| compound | symmetry | functional | remark | result |
|---|---|---|---|---|
| triclinic CsYIn2I2Br4 | P1, No. 1 | DFT (LDA) | - | effective mass of electrons 0.47 m₀ |
| rhombohedral Na2CoO2 (sodium cobalt oxide) | R-3m, No. 166 | vdW-DF-cx | doubtful: it includes the strain energy of another functional's geometry | E_form -0.95 eV per atom |